Simulation summary

## Na₃LiCd₂Bi₂O(0 1 0) surface (#71)
r²SCAN+rVV10 results
remark: perhaps lowered by a distortion
surface energy: 0.44 J/m^2

## Cs₂LaF₅ (#63)
PBE0 results
volume: 23.4 Å3/atom